Within r2SCAN+rVV10, I4/mcm V5Si3(100) on P4/nmm LaSF(001) is found to have a shortest film–substrate distance of 2.28 Å and a potential step due to the interface dipole of -0.60 eV.
Within r2SCAN+rVV10, α-Al(100)/stannite Cu2CdGeTe4(001) is found to have a shortest film–substrate distance of 2.51 Å and a potential step due to the interface dipole of -0.18 eV.
Within r2SCAN+rVV10, Pbcn W2C(101) on C2/c Y2SiO5(10-1) is found to have a shortest film–substrate distance of 1.97 Å and a potential step due to the interface dipole of 1.61 eV.
α-Al(111)/rhombohedral Cs2O(0001) was studied in r2SCAN+rVV10, where its shortest film–substrate distance equals 3.82 Å and its potential step due to the interface dipole equals 2.41 eV.